First-principles data

* TlAlSiO4 [Pnma, no. 62]: r²SCAN Young's modulus 86 GPa
* La3ZnO [Imma, no. 74]: r2SCAN+rVV10 Young's modulus 68 GPa
* Ba3Sn2 [P4/mbm, no. 127]: r²SCAN Young's modulus 30 GPa
* GaAlAsP [R3m]: r²SCAN Young's modulus 125 GPa
* SrGaTaO5 [C2/c, no. 15]: r²SCAN Young's modulus 135 GPa
* Ti2Pd3Pt3 [P6_3/mmc, no. 194]: r²SCAN Young's modulus 268 GPa